Computed values

When Sr2ScAgO4 (No. 123) is calculated with DFT (r2SCAN), the mean electron effective mass is 1.09 electron masses.

When LiAgIn2Se2S2 (No. 5) is calculated with DFT-PBEsol, the mean electron effective mass is 0.14 electron masses.

When MgAs2O6 (P-31m) is calculated with DFT (r2SCAN), the mean electron effective mass is 0.38 electron masses.

We ran DFT (LDA) on GaBAsSb (No. 9) (remark: doubtful: the gap is so narrow that the bands may be inverted) and found that its mean electron effective mass is 0.26 electron masses.

We ran DFT-PBEsol on Pb3CdS4 (No. 166) (remark: doubtful) and found that its mean electron effective mass is 0.24 electron masses.

When MgZn3Ge4As8 (No. 1) is calculated with DFT (r2SCAN), the mean electron effective mass is 0.06 electron masses.

We ran HSE06+D3(BJ) on HfZrTiTeS5 (P1) (remark: doubtful) and found that its mean electron effective mass is 0.54 electron masses.

We ran DFT (r2SCAN) on Na2SiS3 (No. 36) and found that its mean electron effective mass is 0.78 electron masses.